Computed values

DD-PBE0 on HSE06 geometries run on β-SiC, zinc substitutional on silicon (Zn_Si), 3C polytype, charge -1, spin 1/2, about C3v symmetry, nucleus: Si with 4 C at 1.86 to 1.90 Å, 1.86 Å from the atom with the most spin, mean of 3 alike (remark: the isotropic part lacks core polarization) finished: isotropic hyperfine constant a(²⁹Si) = 22.5 MHz, ²⁹Si dipolar hyperfine coupling T (A∥ = a_iso + 2T) = 0.42 MHz